formula; symmetry; system; method; remark; result; experiment
ordered KCd₀.₅Zn₀.₅Bi; P6̄m2; -; PET-OMAD-S+D3(BJ) (machine-learned potential); -; mean atomic volume 31.9 Å³/atom; -
ordered Rb₀.₅K₀.₅Cl; R3̄m; (112̄0) surface, slab thickness = 11.3 Å; PBEsol; -; γ_surf 0.25 J/m^2; -
Pd1 Pt1 Si2; Pmc2₁; -; LDA; -; "DOS within ~0.2 eV of EF 0.248 states/eV per atom; Voigt–Reuss–Hill shear modulus 78.01 GPa; isotropic Young's modulus in the Voigt–Reuss–Hill (VRH) scheme 206.1 GPa"; -
La2 O3; C2/m; neutral vacancy on the La sublattice, 30-atom supercell at -2.4% (101̄0) epitaxial strain; LDA; -; "average displacement of first-nearest-neighbor atoms away from the defect site 0.291 angstrom; maximum host-atom displacement 0.874 angstrom"; -
Re1 Te2; Pa3̄; (110) surface, slab thickness = 6.9 Å; PBE; -; DOS within ~0.2 eV of EF 1.044 states/eV per atom; -
TiCrTe4; C2/m; sheet, 1 layer; rev-vdW-DF2; -; net spin moment 0.43 μB per atom; -
In2 N4 Sc1 Y1; Pmm2; -; PBEsol; -; "relative permittivity εr (electronic contribution, averaged over directions) 9.332; direction-averaged n(0) 3.055"; -
ordered In₀.₇₅Ga₀.₂₅N; P3m1; -; PBEsol; -; "a-axis lattice constant 3.442 angstrom; lattice parameter c 11.22 angstrom"; -
Ba2 Ga1 O6 V1; Fm3̄m; -; PBEsol; -; relative permittivity εr (electronic contribution, averaged over directions) 6.534; -
Pt1 Si1 Zr1; Pnma; (010) surface, slab thickness = 7.8 Å; PBE; -; "average distance from each atom to its closest neighbor 2.540 angstrom; separation of the film's two opposite outermost atomic planes 6.239 angstrom; separation of the closest pair of atoms 2.387 angstrom"; -
ordered In₀.₅Al₀.₅N; P3m1; (112̄0) surface, slab thickness = 6.6 Å; HSE06@PBE; -; electron affinity χ 4.03 eV; -
S2 Se2 V1 W1; P6̄m2; Sb atom occupying a Se lattice site, 1/8 substitution; PBE+D3(BJ); -; "a-axis lattice constant 3.180 angstrom; lattice parameter c 12.60 angstrom; mean dopant-site bond length (CN = 3) 2.779 angstrom; ΔV/V (per-atom volumes) 0.769 %"; -
Cu1 Li1 S1; P6₃/mmc; (112̄0) surface, slab thickness = 7.8 Å; revPBE+D3(BJ); -; ionization energy 5.26 eV; -
Bi1 Sb1 Te3; P2/m; 2D sheet, 1L; LDA; -; calculated Eg^dir 0.996 eV; -
ZrGeSb; P4/nmm; -; LDA; -; ΔEf -0.67 eV atom⁻¹; -
ordered W₀.₅Mo₀.₅S₀.₂₅Se₁.₇₅; Pm; P atom occupying a Se lattice site (site 5 of 7), 1/14 substitution; PBE+D3(BJ); -; substitution energy E_sub 1.18 eV; -
Ge2STe; Cm; (010) surface, 4.0 Å film; HSE06@PBE; -; calculated Eg^dir 1.588 eV; -
LiNbO2; P63/mmc; under +1% of biaxial strain in the (0001) plane; HSE06; -; "calculated widest band gap in the vicinity of the Fermi level 2.289 eV; calculated energy separation between the highest filled and lowest empty states 2.289 eV"; -
lonsdaleite (C); P6₃/mmc; -; HSE06@PBE; -; calculated band gap 4.38 eV; C (phase not stated): band gap = 5.5 eV (293 K, insulating carbon)
ordered YPtSn₀.₂₅Ge₀.₇₅; P4̄3m; -; LDA; -; DOS within ~0.4 eV of EF 0.952 states/eV per atom; -
Al8 Pd4 Th1; I4/mmm; -; r2SCAN; -; "a-axis lattice constant 8.886 angstrom; lattice parameter c 5.400 angstrom"; -
ordered Sn₀.₅Ge₀.₂₅Si₀.₂₅; -; slab model of the (010) surface, thickness ≈ 8 Å, indices referred to the ordered cell, C substituted for the outermost Ge; PBEsol; -; electron work function 4.21 eV; -
Ba1 Hg1; Pm3̄m; neutral vacancy on the Hg sublattice, 32-site supercell, μ_Hg at the Hg-rich limit; PBEsol; doubtful: it includes the strain energy of another functional's geometry; formation enthalpy 1.47 eV; -
hexagonal RhB; -; (101̄0) surface, slab thickness = 11.6 Å; PBEsol; -; electron work function 4.51 eV; -